Computed values

According to DFT (r2SCAN), AgHgVO4 in Imma has a G of 18 GPa and a tensile modulus of 50 GPa.
At the DFT (r2SCAN) level, Ca3GaO in Pm-3m shows a G of 43 GPa and a tensile modulus of 103 GPa.
According to r2SCAN+rVV10, BaY2Te4 in I-42d has a G of 15 GPa and a tensile modulus of 30 GPa.
According to r2SCAN+U, Ag12Mo4O17 in R-3m has a G of 14 GPa and a tensile modulus of 39 GPa.